First-principles data

KAg2As (I4_1/amd) | DFT (r2SCAN) | net magnetization 0.0 Bohr magnetons per atom
URe2SiC (Cmcm) | DFT (r2SCAN) | net magnetization 0.0 Bohr magnetons per atom
LiCoVF6 (P42nm) | r2SCAN+U | net magnetization 0.0 Bohr magnetons per atom
Rb2HgF2 (P4/nmm) | DFT (r2SCAN) | net magnetization 0.0 Bohr magnetons per atom